Simulation summary

Compound  Case  Method  Remark  Result
F-43m GaAs with [C_As] = 1.4×10²¹ cm⁻³ (6.25% of As sites)  periodically doped with neutral impurities, r2SCAN cell parameters from before doping, excluding SOC  TASK on r2SCAN geometries  the same calculation in HSE06 missed its lab check  Burstein–Moss shift of the undoped host at the same hole concentration in the rigid-band approximation 0.637 eV; optical mass m_opt of the pristine host in the rigid-band approximation (RBA) at equivalent hole doping 0.425 m_e; unscreened ħω_p (undoped host, rigid bands, same hole concentration) 2.11 eV
Sb-doped Ge (Fd-3m, 8.1×10²⁰ cm⁻³, 1.85 at.% substitutional Sb)  periodic dopants in the neutral charge state, undoped r2SCAN lattice vectors, spin-orbit effects omitted, bottom of the conduction band taken at L  HSE06 on r2SCAN geometries  this method missed its lab check; the sampled k-points may miss some valleys  blue shift of the absorption edge of the undoped host at the same electron concentration in jellium 0.474 eV; optical effective mass m*_opt of the dopant-free host with as many extra electrons and a uniform neutralizing background 0.175 m_e; unscreened free-carrier plasma energy of the undoped crystal with as many electrons and a uniform neutralising background 2.53 eV
F-43m InAs with [C_As] = 1.1×10²¹ cm⁻³ (6.25% of As sites)  periodically arranged neutral impurities, cell dimensions from r2SCAN+rVV10 for the undoped crystal, no spin-orbit interaction  r2SCAN meta-GGA  the same calculation in HSE06 missed its lab check; the doped cell's gap is inverted  absorption-edge blueshift 0.385 eV
GaAs (F-43m) with Ge replacing 3.7% of the As atoms (8.1×10²⁰ cm⁻³)  periodically doped with neutral impurities, r2SCAN cell parameters from before doping, excluding SOC  HSE06 on r2SCAN geometries  this method missed its lab check  Burstein–Moss shift of the undoped host at the same hole concentration in the rigid-band approximation 0.480 eV; optical mass m_opt of the pristine host in the rigid-band approximation (RBA) at equivalent hole doping 0.408 m_e; unscreened ħω_p (undoped host, rigid bands, same hole concentration) 1.66 eV